First-principles data

When the reaction O-SiH2I* + H2O → O-SiH2(OH)* + HI (co-reactant's ligand exchange; following O-H* + SiH2I2 → O-SiH2I* + HI; the grafted Si is bonded to one O of the surface) on OH-covered a-InGaZnO4 with 6.9 OH nm⁻² (1.16 nm² cell) is calculated with transition-state theory on HSE06-D3(BJ)//r2SCAN+rVV10 (remark: r2SCAN+rVV10 missed its lab check on barriers; a higher saddle may lie on the way; a lower path may exist; one patch of a glass that a learned potential made; the products lie above the transition state), the log10 of the rate constant in s⁻¹ from an intermediate at 400 °C is 6.6.